Computed values

Calculations on KScTe₂ (potassium scandium telluride) (No. 194) with LDA yield a hole mass (harmonic mean over directions) of 0.281 m_e, a shear modulus (Hill average) of 21.54 GPa, a Young's modulus (Hill average) of 54.09 GPa, an elastic constant C11 of 64.56 GPa and an elastic constant C12 of 23.88 GPa.
With MS0, we obtain for ScGa4N5 (I-4m2) a hole mass (harmonic mean over directions) of 0.732 m_e.
Calculations on Cd2Hg3Zn3Se8 (P3m1) with r2SCAN (remark: doubtful: the gap is so narrow that the bands may be inverted) yield a hole mass (harmonic mean over directions) of 0.123 m_e.
With vdW-DF-cx, we obtain for Ba₃HfTi₂O₉ (barium hafnium titanium oxide) (No. 164) a hole mass (harmonic mean over directions) of 1.145 m_e.
Calculations on Ba₇CaO₈ (barium calcium oxide) (No. 187) with r2SCAN yield a hole mass (harmonic mean over directions) of 0.952 m_e.
Calculations on LiTlS (P3m1) with r2SCAN yield a hole mass (harmonic mean over directions) of 0.517 m_e.
Calculations on In₂AlP₂As (No. 8) with r2SCAN yield a hole mass (harmonic mean over directions) of 0.221 m_e.
With SCAN, we obtain for In₂GaAlSb₄ (indium gallium aluminum antimonide) (No. 82) (remark: doubtful: the gap is so narrow that the bands may be inverted) a hole mass (harmonic mean over directions) of 0.039 m_e.
Calculations on InGe₂NbO₈ (No. 119) with PBEsol (remark: doubtful) yield a hole mass (harmonic mean over directions) of 2.771 m_e.
With HISS, we obtain for ZnCdAl₂Ga₂O₈ (No. 12) (remark: doubtful) a hole mass (harmonic mean over directions) of 1.404 m_e.
With MGGAC, we obtain for InAl₄P₃As₂ (No. 160) a hole mass (harmonic mean over directions) of 0.428 m_e.
With r²SCAN+rVV10, we obtain for W4TeSe7 (Cm) a hole mass (harmonic mean over directions) of 0.896 m_e, a highest zone-centre vibration of the computed cell of 306.3 cm⁻¹ and an energy of mixing from WSe2 and WTe2 in the P63/mmc structure of 10.16 meV/atom.